| Formula | Space group | System | Method | Remark | Interatomic distance from C to each of its 3 nearest N among the neighbours of C and of its original site [Å] | Interatomic distance between C and the 4th nearest of the nitrogen atoms neighboring it or its starting position [Å] |
|---|---|---|---|---|---|---|
| wurtzite InN | P63mc | C on In's site, charge +1, C relaxed off the site | DFT (PBEsol) | from a small supercell, whose images affect the defect strongly | 1.41 | 3.03 |